Calculations on La2ScSnN (P4/mmm) with PET-OMAD-S (machine-learned potential) yield an average volume per atom of 23.3 Å^3/atom.
Calculations on Hg₄SnGe₃S₄ (#156) with PBEsol yield a lowest optical phonon frequency at Γ (imaginary shown as negative) of 35.13 1/cm.
Calculations on intermetallic Co₂RhNi₃Cd₆ (#71) with r2SCAN yield an average DOS within approximately ±0.4 eV of the Fermi level of 0.525 states/eV per atom and a maximum site-projected spin moment of 1.812 Bohr magnetons.
With r2SCAN+rVV10, we obtain for intermetallic La₂ZnIn (#25) an average DOS within approximately ±0.2 eV of the Fermi level of 0.735 states/eV per atom and an average electron speed at the Fermi level of 2.935 10⁵ m/s.
With LDA, we obtain for the gold tin antimonide AuSnSb (#156) a formation energy from the elements of -0.13 eV/atom.
With PBEsol, we obtain for CaAgAl6 (P4/mmm) a lowest optical phonon frequency at Γ (imaginary shown as negative) of 93.45 1/cm, an e-ph resistivity at 300 K (I ∥ ab) of 13.64 uOhm cm, a ρc (phonon-limited, 300 K) of 26.30 uOhm cm, a total EPC strength λ of 0.274 and an electronic mean free path at T = 300 K of 15.23 nm.
With PBEsol, we obtain for the cesium calcium arsenide CsCaAs (#129) a formation energy from the elements of -0.89 eV/atom.
Calculations on Sn₂SbAs₅ (#42) with HSE06 yield an average volume per atom of 24.0 Å^3/atom.